Calculated properties

Calculations on Zr2GaP (space group R-3m) with HSE06 yield a lowest zone-center optical phonon frequency (negative if imaginary) of 150.7 cm⁻¹. Calculations on tetragonal Mg₃Cd₂ZnSe₆ (space group #115) with PET-OMat-S (machine-learned potential) yield a lowest zone-center optical phonon frequency (negative if imaginary) of 34.87 cm⁻¹, a lattice thermal conductivity at 300 K, averaged over x, y and z of 5.942 W m-1 K-1, a lattice thermal conductivity perpendicular to the c axis at 300 K of 6.831 W m-1 K-1, a c-axis phonon thermal conductivity κ_ph at T = 300 K of 4.164 W m-1 K-1 and a lattice thermal conductivity (κ_xx + κ_yy + κ_zz)/3 at 300 K with one isotope per element of 6.168 W m-1 K-1. With MACE-MPA-0 (machine-learned potential), we obtain for Sc4P3S (space group Cmmm) a lowest zone-center optical phonon frequency (negative if imaginary) of 125.9 cm⁻¹. With r²SCAN, we obtain for tetragonal MgBeSn₂As₄ (space group #82) a lowest zone-center optical phonon frequency (negative if imaginary) of 74.10 cm⁻¹. With GGA-PBEsol, we obtain for hexagonal Ni₃In a lowest zone-center optical phonon frequency (negative if imaginary) of 87.05 cm⁻¹. With r²SCAN+D3(BJ)-ATM, we obtain for RbLiBr2 (space group Immm) (at 6 GPa) a lowest zone-center optical phonon frequency (negative if imaginary) of 55.47 cm⁻¹, an ε_∞ (isotropic average) of 2.943 and a n_avg (long-wavelength limit, mean over directions) of 1.716. Calculations on Hf2SiGe (space group Amm2) with GGA-PBEsol yield a lowest zone-center optical phonon frequency (negative if imaginary) of 103.1 cm⁻¹, a total EPC strength λ of 0.177 and an electronic mean free path at T = 300 K of 17.04 nm. With HSEsol, we obtain for MgPd2Ag3 (space group P6/mmm) a lowest zone-center optical phonon frequency (negative if imaginary) of -64.94 cm⁻¹. With GFN1-xTB (tight binding), we obtain for TiS2 (space group P42/mnm) (at 4 GPa) (remark: doubtful: it relaxed to a cell whose proportions differ from the given one's by over 8%) a lowest zone-center optical phonon frequency (negative if imaginary) of -37.77 cm⁻¹. With GGA-PBEsol, we obtain for orthorhombic Zr₂HgN (space group #63) a lowest zone-center optical phonon frequency (negative if imaginary) of 51.40 cm⁻¹. With GGA-PBEsol, we obtain for rhombohedral In₄GaAsSb₄ (space group #160) (remark: metallic, and in good metals electrons carry most of the heat; the lattice part leaves out scattering by electrons, so may be too high) a lowest zone-center optical phonon frequency (negative if imaginary) of 25.67 cm⁻¹, a lattice thermal conductivity at 300 K, averaged over x, y and z of 8.497 W m-1 K-1, a lattice thermal conductivity perpendicular to the c axis at 300 K of 8.989 W m-1 K-1 and a lattice thermal conductivity (κ_xx + κ_yy + κ_zz)/3 at 300 K with one isotope per element of 8.540 W m-1 K-1. With r²SCAN, we obtain for trigonal GaAl₅P₅Sb (space group #156) a lowest zone-center optical phonon frequency (negative if imaginary) of 48.31 cm⁻¹, a lattice thermal conductivity at 300 K, averaged over x, y and z of 29.28 W m-1 K-1, a lattice thermal conductivity perpendicular to the c axis at 300 K of 37.33 W m-1 K-1 and a lattice thermal conductivity (κ_xx + κ_yy + κ_zz)/3 at 300 K with one isotope per element of 29.62 W m-1 K-1. With GGA-PBEsol, we obtain for tetragonal IrPt₄Al₅ (space group #83) a lowest zone-center optical phonon frequency (negative if imaginary) of 18.76 cm⁻¹. With GGA-PBEsol, we obtain for monoclinic GaAl₃N₃As (space group #8) (at p = 2 GPa) a lowest zone-center optical phonon frequency (negative if imaginary) of 98.22 cm⁻¹. With GGA-PBEsol, we obtain for trigonal InAl₃N₂P₂ (space group #156) (in the GaAl₃N₂P₂ lattice) a lowest zone-center optical phonon frequency (negative if imaginary) of 54.38 cm⁻¹. With GGA-PBEsol, we obtain for cubic AcSCl (space group #216) a lowest zone-center optical phonon frequency (negative if imaginary) of 158.8 cm⁻¹, an ε_∞ (isotropic average) of 4.860, a n_avg (long-wavelength limit, mean over directions) of 2.205 and a n_e − n_o of 0.000.